| compound | space group | case | theory | result | experiment |
|---|---|---|---|---|---|
| Ti$_{4}$Cu$_{2}$P$_{3}$ | Amm2 | - | r2SCAN meta-GGA | mass per unit volume 5.58 g/cm3; signed distance to the hull of all other phases (positive above) 82 meV atom⁻¹; DOS at the Fermi level 0.61 per eV per atom | - |
| Cr3Te2Se2 | C2/m | - | DFT (PBE) | maximum local magnetic moment 2.88 Bohr magnetons; saturation magnetisation μ_0M_s 0.00 T; absolute value of the spin polarization at E$_{F}$ 0.0 %; FM stabilisation energy against the most favourable competing order -16 meV per magnetic atom | - |
| Cu$_{3}$BS$_{3}$ | R3c | - | HSE06 hybrid DFT | E$_{f}$ -0.35 eV per atom | - |
| LuAcS$_{3}$ | Cmcm | gap: HSE06, wavelength: 589, thickness: 500 | r²SCAN+rVV10 with independent particles and HSE06's gap, at 589 nm | index of refraction at λ = 589 nm (if hν is below the direct bandgap) 2.61; birefringence at 589 nm (if below the direct band gap) 0.062 | - |
| Mg$_{3}$BeSe$_{4}$ | I$\bar{4}$2m | compare: mixture | RPBE | E$_{g}$ (RPBE) 2.72 eV | - |
| Si$_{7}$O$_{5}$(BO$_{3}$)$_{6}$ | P1 | - | r2SCAN meta-GGA | calculated smallest direct band-gap energy E$_{g}$,dir 6.64 eV | - |
| LaScO3 | R3c | - | diffusion Monte Carlo on cohesion (with LDA's fixed nodes) | E$_{coh}$ (DMC) 7.12 eV per atom | - |
| rutile HfO2 | P42/mnm | - | r²SCAN+rVV10 | mass per unit volume 9.33 g/cm3; E$_{coh}$ 7.94 eV per atom | HfO2 (phase not stated): density 10.2 g/cm³, cohesive energy 7.815 eV per atom (heats of formation) |
| Li$_{3}$Mn$_{4}$O$_{8}$ | C2/m | - | r2SCAN meta-GGA | mass per unit volume 4.28 g/cm3; E$_{coh}$ 4.84 eV per atom | - |
| NaAg$_{2}$F$_{4}$ | I4/mmm | - | r2SCAN meta-GGA | calculated energy gap 0.00 eV | - |
| K$_{3}$SeF | Pm$\bar{3}$m | - | r2SCAN meta-GGA | mass per unit volume 2.71 g/cm3; signed distance to the hull of all other phases (positive above) -1 meV atom⁻¹; E$_{coh}$ 3.14 eV per atom | - |
| Li$_{2}$Hg$_{3}$ZnO$_{4}$ | Pmm2 | - | r2SCAN meta-GGA | mass per unit volume 7.44 g/cm3; signed distance to the hull of all other phases (positive above) 76 meV atom⁻¹; E$_{coh}$ 2.81 eV per atom | - |
| MnSiO3 | C2221 | - | r²SCAN+U | mass per unit volume 3.12 g/cm3 | MnSiO3 (triclinic, P-1): density 3.71 g/cm³ |
| ZrSnTe | P4/nmm | - | r2SCAN meta-GGA | shear elastic modulus 58 GPa; modulus of elasticity 143 GPa | - |
| spinel Li$_{2}$MnCl$_{4}$ | - | double counting: following, kelvin: 600 | PBEsol+DMFT at 600 K, paramagnetic | paramagnetic DFT+DMFT gap 5.8 eV; largest long-lived local moment along one axis in paramagnetic DMFT 4.9 Bohr magnetons | - |
| kotulskite (palladium monotelluride) | P6$_{3}$/mmc | - | r2SCAN meta-GGA | bulk modulus B$_{0}$ 105 GPa | - |
| VAsO$_{4}$ | I4$_{1}$md | - | r²SCAN+rVV10 | maximum local magnetic moment 1.39 Bohr magnetons; saturation magnetisation μ_0M_s 0.00 T; absolute value of the spin polarization at E$_{F}$ 0.0 %; FM stabilisation energy against the most favourable competing order -9 meV per magnetic atom | - |
| Sr$_{2}$InWO$_{6}$ | P2$_{1}$/c | - | r²SCAN+U | average volume per atom 13.3 Å³/atom | - |
| YPt$_{2}$Ga | Pnma | - | DFT (PBE) | magnetization M 0.00 μB per atom | - |
| Sr$_{3}$AsN | Pnma | - | DFT (PBE) | average volume per atom 26.8 Å³/atom | - |
| MnSnF$_{4}$ | Fdd2 | - | r²SCAN+U+rVV10 | mass per unit volume 4.94 g/cm3; signed distance to the hull of all other phases (positive above) 41 meV atom⁻¹ | - |
| CsPbLuF$_{6}$ | I4mm | - | DFT (PBE) | mass per unit volume 5.64 g/cm3; signed distance to the hull of all other phases (positive above) 43 meV atom⁻¹; E$_{coh}$ 4.82 eV per atom | - |
| SrP$_{4}$O$_{11}$ | P1 | - | r2SCAN meta-GGA | E$_{f}$ -2.44 eV per atom | - |
| Ca3Mn2FeGe3 | Cmme | - | r2SCAN meta-GGA | average volume per atom 21.0 Å³/atom | - |
| LiH$_{6}$AsO$_{6}$ | Pc | - | r²SCAN+rVV10 | average volume per atom 7.0 Å³/atom | - |
| double perovskite Sr$_{2}$ScNbO$_{6}$ | P2$_{1}$/c | - | derived from the RPA on formation and cohesion (on PBEsol's orbitals) | E$_{form}$(RPA) normalised by the number of O atoms -5.59 eV | - |
| RbLiCrO$_{4}$ | P6$_{3}$ | - | r²SCAN+rVV10 | bulk modulus B$_{0}$ 36 GPa | - |
| chlorine monofluoride | P2$_{1}$/c | - | r²SCAN+rVV10 | mass per unit volume 2.47 g/cm3; signed distance to the hull of all other phases (positive above) 72 meV atom⁻¹; E$_{coh}$ 1.59 eV per atom | - |
| CeYCSe | R3m | - | DFT (PBE) | calculated energy gap 0.00 eV | - |
| CsAgHgSe$_{2}$ | Cmme | - | r2SCAN meta-GGA | E$_{f}$ -0.64 eV per atom | - |
| LiTlGaF$_{5}$ | P4/nmm | - | a learned potential, on a structure that the potential relaxed and DFT didn't | MLIP-relaxed volume (no DFT relaxation) 12.18 Å³/atom; MLIP formation energy (MLIP-relaxed structure, no DFT relaxation) -2.596 eV per atom; energy relative to competing phases from a machine-learning potential, on a geometry optimized with the potential but not with DFT 164 meV atom⁻¹ | - |
| LaMn3Rh4O12 | Im-3 | - | DFT (PBE) | mass per unit volume 6.95 g/cm3; signed distance to the hull of all other phases (positive above) 82 meV atom⁻¹; E$_{coh}$ 5.22 eV per atom | - |